## Pd6GaSn (P4/mmm)
r²SCAN results
mean interband ε″ (800–2500 nm): 30

## IrAl3 (Cmcm)
r²SCAN results
mean interband ε″ (800–2500 nm): 15

## MgCu4 (I4/m)
r²SCAN results
mean interband ε″ (800–2500 nm): 24

## Sc2Mo4Al3C3 (Cmcm)
r²SCAN results
mean interband ε″ (800–2500 nm): 43

## RuIrTe4 (P2/m)
r²SCAN results
mean interband ε″ (800–2500 nm): 6.3

## Zr5In2Si2 (Cmce)
r²SCAN results
mean interband ε″ (800–2500 nm): 33

## Pd6Te (R-3m)
r²SCAN results
mean interband ε″ (800–2500 nm): 38

## CoRuSe2 (P-4m2)
r2SCAN+rVV10 results
mean interband ε″ (800–2500 nm): 13